Computed values

With PET-OMat-S (machine-learned potential), we obtain for zinc metaborate (space group C2/c, no. 15) a lowest optical phonon frequency at Γ (imaginary shown as negative) of 114.4 cm⁻¹. With r2SCAN, we obtain for PdNiO$_2$ (space group R-3m, #166) ((0001)-plane biaxial strain: -1%) a lowest optical phonon frequency at Γ (imaginary shown as negative) of 146.4 cm⁻¹. Calculations on ZrV3N4 (space group I4/mmm) with r2SCAN+SOC yield a V/N of 10 Å^3/atom. Calculations on Mg$_2$CdZnO$_4$ (space group R3m, #160) with MACE-MPA-0 (machine-learned potential) yield a V/N of 11 Å^3/atom. Calculations on L21 Fe$_2$GaV with PBEsol yield a volumetric mass density of 8.586 g/cm3, a mean nearest-neighbour (NN) spacing of 2.444 Å and a mean bond length at the V site for 8-fold coordination of 2.444 Å. Calculations on In$_4$GaSb$_5$ (space group R3m, #160) with rVV10 (remark: doubtful: it includes the strain energy of another functional's geometry) yield an enthalpy of formation of -0.1 eV/atom. With optB88-vdW, we obtain for Hf$_2$TiS$_3$Se$_3$ (space group P3m1, #156) (remark: without LO-TO splitting) a highest-frequency Γ mode without LO–TO splitting of 326 cm⁻¹. With PBEsol, we obtain for MoBr$_3$ (space group R-3c, #167) (remark: not the ground state) a lowest optical phonon frequency at Γ (imaginary shown as negative) of 62.05 cm⁻¹. With r2SCAN, we obtain for Rb$_2$BiSbO$_4$ (space group C2, #5) a conduction-band effective mass of 0.89 m_0. With PBEsol, we obtain for Pd$_4$Sn (space group P2/m, #10) a near-Fermi-level density of states (DOS, window half-width ≈ 0.4 eV) of 0.546 states/eV per atom. Calculations on K2NaInI4 (space group P2/m) (+0.75% uniaxial strain along [010]) with mBEEF yield a V/N of 43 Å^3/atom. With PBEsol, we obtain for CsRbTe (space group P4/nmm) (+1.5% biaxial strain in the (001) plane) a V/N of 54 Å^3/atom. With r2SCAN, we obtain for Ca$_4$Zn$_3$HgAs$_4$ (space group P1, #1) a lowest optical phonon frequency at Γ (imaginary shown as negative) of 36.57 cm⁻¹. Calculations on HfTiTe4 (space group P2/m) (at 1.5 GPa) with optB88-vdW yield a V/N of 29 Å^3/atom. Calculations on Y$_2$Ag$_4$Ga$_3$Si (space group Amm2, #38) with HSEsol yield a near-Fermi-level density of states (DOS, window half-width ≈ 0.4 eV) of 0.322 states/eV per atom and an alloy formation enthalpy from the I4/mmm parent compounds YAg$_2$Si$_2$ and YAg$_2$Ga$_2$ of -6.098 meV per atom. With DSH+SOC, we obtain for AgGeTaO$_5$ (space group C2/c, #15) a calculated minimum vertical band gap of 5.375 eV. With PBEsol, we obtain for Zn$_2$Hg$_4$Se$_5$Te (space group P3m1, #156) ((10-10) in-plane biaxial strain of +3%, no out-of-plane cell relaxation) an energy difference ΔE with respect to the unstrained lattice of 16.98 meV per atom and a mean biaxial stress (tension positive) of 3.097 GPa. Calculations on Au$_3$SnBi$_2$ (space group I4/mmm, #139) with OFR2 yield a V/N of 24 Å^3/atom. Calculations on HfWPtS$_6$ (space group P3m1, #156) with rVV10 yield a V/N of 20 Å^3/atom. Calculations on AlPtNiZn (space group I-4m2) with PET-OMat-S (machine-learned potential) yield an enthalpy of formation of -0.6 eV/atom. With PBEsol, we obtain for Ag$_2$CuAl (space group P4mm, #99) a bulk modulus of 125 GPa. With PBEsol, we obtain for MgLaNi$_2$Ga$_2$ (space group C2/m, #12) a V/N of 18 Å^3/atom. With r2SCAN+D3(BJ), we obtain for Se (space group P3$_1$21, #152) (shear strain of +1.5% between the [11-20] and [0001] directions) a lowest optical phonon frequency at Γ (imaginary shown as negative) of 107.0 cm⁻¹. Calculations on SnZrCl$_6$ (space group R-3, #148) with SOGGA yield an elastic stiffness c33 of 30.21 GPa, an elastic stiffness c44 of 15.92 GPa, a Voigt-Reuss-Hill Poisson ratio ν$_{VRH}$ of 0.233, an aggregate compressional wave velocity V$_P$ of 2.974 km s⁻¹, a shear sound speed (polycrystalline) of 1.755 km s⁻¹ and a Θ$_D$ (elastic) of 192.9 K.